Calculated properties

near-interface O vacancy in a-SiO2/β-Ga2O3(010), distance to interface 1 = 0.4 Å, in a-SiO2, nearest neighbors 2 × Ga, 1 × Si | r2SCAN (remark: one site in one model; shallow levels aren't counted) | stable charge with the Fermi level at the VBM of β-Ga2O3: 2 e | stable charge with the Fermi level at the CBM of β-Ga2O3: 0.00 e